Simulation summary

formula & symmetry & case & functional & remark & result \\
\hline
La$_{4}$RuIr intermetallic & #65 & - & PBEsol & - & density of electronic states g(E) within roughly 0.2 eV on either side of the Fermi level 0.676 states/eV per atom \\
NbNi$_{8}$ intermetallic & - & (100)-oriented film, thickness ≈ 11 Å, indexed as {110} in the underlying cubic cell, Co substituted for the outermost Ni & PBEsol & - & density of electronic states g(E) within roughly 0.2 eV on either side of the Fermi level 1.193 states/eV per atom; spin polarisation near the Fermi level -56.63 %; maximum spin magnetic moment on a single atom 1.865 μ_B \\
platinum palladium telluride PtPdTe$_{4}$ & #12 & (110) slab, 11.9 Å thick & r2SCAN & - & density of electronic states g(E) within roughly 0.2 eV on either side of the Fermi level 0.419 states/eV per atom \\
MgNi$_{2}$Al intermetallic & #225 & - & LDA & - & density of electronic states g(E) within roughly 0.2 eV on either side of the Fermi level 0.546 states/eV per atom; Fermi-surface average of v$_{F}$ 5.995 10⁵ m/s \\
FeCo$_{2}$Pt intermetallic & #99 & - & PBEsol & - & density of electronic states g(E) within roughly 0.2 eV on either side of the Fermi level 0.886 states/eV per atom; Fermi-surface average of v$_{F}$ 3.323 10⁵ m/s; spin polarisation near the Fermi level -54.99 %; Voigt–Reuss–Hill shear modulus 104.5 GPa; polycrystalline Young's modulus (Hill) 273.1 GPa; c$_{11}$ 422.3 GPa \\
W$_{4}$Mo$_{4}$Cr intermetallic & #69 & (010) slab, 14.0 Å thick & r2SCAN & - & density of electronic states g(E) within roughly 0.2 eV on either side of the Fermi level 0.636 states/eV per atom \\
CrSi2-type Ge$_{2}$Nb & - & - & r2SCAN & - & density of electronic states g(E) within roughly 0.2 eV on either side of the Fermi level 0.383 states/eV per atom \\
titanium molybdenum nitride Ti$_{3}$MoN$_{2}$ & #12 & (100) slab, 8.5 Å thick & r2SCAN & - & density of electronic states g(E) within roughly 0.2 eV on either side of the Fermi level 0.586 states/eV per atom \\
Ca$_{6}$PdBi$_{2}$ intermetallic & #189 & (10$\bar{1}$0) slab, 21.7 Å thick & LDA & - & density of electronic states g(E) within roughly 0.2 eV on either side of the Fermi level 0.655 states/eV per atom \\
HfAuIn & Cmcm & (001) surface, 8.4 Å film & HSE06 & - & density of electronic states g(E) within roughly 0.2 eV on either side of the Fermi level 0.311 states/eV per atom \\
IrNi$_{4}$Zn$_{5}$ intermetallic & #123 & - & PBEsol & - & density of electronic states g(E) within roughly 0.2 eV on either side of the Fermi level 0.414 states/eV per atom \\
manganese iron sulfide MnFeS$_{3}$ & #11 & (010) slab, 9.7 Å thick & PBEsol & doubtful & density of electronic states g(E) within roughly 0.2 eV on either side of the Fermi level 0.581 states/eV per atom; spin polarisation near the Fermi level -36.03 %; maximum spin magnetic moment on a single atom 2.079 μ_B \\
Au$_{4}$CuGa$_{2}$ intermetallic & #55 & (010) slab, 12.0 Å thick & PBEsol & - & density of electronic states g(E) within roughly 0.2 eV on either side of the Fermi level 0.349 states/eV per atom \\
Mg$_{5}$TiIr$_{6}$ intermetallic & - & (001)-oriented film, thickness ≈ 13 Å, indexed as {110} in the underlying cubic cell, In substituted for the outermost Mg & SOGGA & - & density of electronic states g(E) within roughly 0.2 eV on either side of the Fermi level 0.524 states/eV per atom \\
AuAg$_{8}$ intermetallic & #139 & (100) slab, 4.3 Å thick & vdW-DF & doubtful & density of electronic states g(E) within roughly 0.2 eV on either side of the Fermi level 0.275 states/eV per atom \\
Ti & P6/mmm & (10-11) surface, 15.9 Å film & PBEsol & - & density of electronic states g(E) within roughly 0.2 eV on either side of the Fermi level 1.276 states/eV per atom \\
YAu$_{2}$Ga$_{2}$ intermetallic & #129 & (100) slab, 10.6 Å thick & MS1 & - & density of electronic states g(E) within roughly 0.2 eV on either side of the Fermi level 0.490 states/eV per atom \\
TiRu$_{3}$Al$_{2}$ intermetallic & - & (010)-oriented film, thickness ≈ 13 Å, indexed as {110} in the underlying cubic cell, Ag substituted for the outermost Al & PBEsol & - & density of electronic states g(E) within roughly 0.2 eV on either side of the Fermi level 0.986 states/eV per atom \\
TaW$_{3}$ intermetallic & - & (010)-oriented film, thickness ≈ 9 Å, indexed as {110} in the underlying cubic cell, Nb substituted for the outermost Ta & PBEsol & - & density of electronic states g(E) within roughly 0.2 eV on either side of the Fermi level 0.669 states/eV per atom \\
RhNi2Zn3 & P4/mmm & (101) surface, 5.5 Å film & PBEsol & - & density of electronic states g(E) within roughly 0.2 eV on either side of the Fermi level 0.752 states/eV per atom \\
La$_{4}$SSbSe$_{2}$(110) slab & #74 & 9.1 Å thick & PBEsol & - & density of electronic states g(E) within roughly 0.2 eV on either side of the Fermi level 0.456 states/eV per atom \\
MgYCu2 & Fm-3m & (110) surface, 4.6 Å film & r2SCAN & doubtful & density of electronic states g(E) within roughly 0.2 eV on either side of the Fermi level 0.994 states/eV per atom \\
Pd$_{8}$Al intermetallic & - & (001)-oriented film, approximately 8 Å thick, with In on the outermost Al sites & r2SCAN & - & density of electronic states g(E) within roughly 0.2 eV on either side of the Fermi level 1.131 states/eV per atom \\
scandium cobalt sulfide Sc$_{7}$Co$_{2}$S$_{2}$ & #44 & (010) slab, 6.8 Å thick & HSE12s & - & density of electronic states g(E) within roughly 0.2 eV on either side of the Fermi level 0.867 states/eV per atom \\
Sn5As4P & I4/mmm & (001) surface, 14.2 Å film & PBEsol & doubtful & density of electronic states g(E) within roughly 0.2 eV on either side of the Fermi level 0.407 states/eV per atom \\
TaSn2 & I4/mcm & (101) surface, 6.5 Å film & HSE06 & doubtful: the cells may differ in a second way, such as a distortion that only some of them made, so their differences needn't come from the stated change & density of electronic states g(E) within roughly 0.2 eV on either side of the Fermi level 0.512 states/eV per atom \\
HfZrAg & P4/mmm & - & r2SCAN & - & density of electronic states g(E) within roughly 0.2 eV on either side of the Fermi level 0.439 states/eV per atom \\
niobium nickel germanide Nb$_{2}$NiGe$_{2}$ & #12 & (100) slab, 17.1 Å thick & HSE12s & - & density of electronic states g(E) within roughly 0.2 eV on either side of the Fermi level 0.326 states/eV per atom \\
BaIrPdIn$_{2}$ intermetallic & #129 & (100) slab, 9.3 Å thick & PBEsol & - & density of electronic states g(E) within roughly 0.2 eV on either side of the Fermi level 0.604 states/eV per atom \\
Mg2PtPd3 & Cmmm & (010) surface, 12.1 Å film & HSE06 & doubtful & density of electronic states g(E) within roughly 0.2 eV on either side of the Fermi level 0.303 states/eV per atom \\
Y$_{2}$Al intermetallic & #62 & (001) slab, 18.7 Å thick & r2SCAN & - & density of electronic states g(E) within roughly 0.2 eV on either side of the Fermi level 0.919 states/eV per atom \\
Hf2Si & P-62m & (10-10) surface, 6.3 Å film & HSEsol & - & density of electronic states g(E) within roughly 0.2 eV on either side of the Fermi level 0.918 states/eV per atom \\